Simulation summary

Compound, Space group, System, Method, Remark, Result
TiBiFe2O6, R3, -, SevenNet-l3i5 (machine-learned potential), not the ground state, single-crystal elastic constant C44 16.94 GPa; highest Gamma-point phonon wavenumber of the calculated cell 579.6 1/cm; Hill-averaged Poisson ratio 0.390; vL (polycrystal) 5.215 km s⁻¹; polycrystalline shear wave velocity 2.213 km s⁻¹; θD^el 323.6 K
(010)-oriented CN3Nb2Ta2 surface, "C2/m, #12", 4.5 Å film, PBE, -, calculated VBM–CBM gap 0.00 eV